First-principles data

Al3Lu (Pm-3m), 0.2 at.% Lu-rich; RPBE + dilute-defect thermodynamics (remark: the same calculation in r2SCAN missed its lab check on diffusion in compounds; a lower path may exist); sum of effective vacancy formation energy and migration energy for diffusion via Lu vacancies at 300 °C 5.76 eV; total effective activation energy Q for diffusion by the Al antisite/vacancy defect pair at 300 °C, sum of formation and migration terms 8.79 eV; effective activation energy for divacancy-mediated diffusion at 300 °C (formation + migration) 4.83 eV; Arrhenius activation energy of diffusion by Lu interstitials at 300 °C, including defect formation and migration 2.27 eV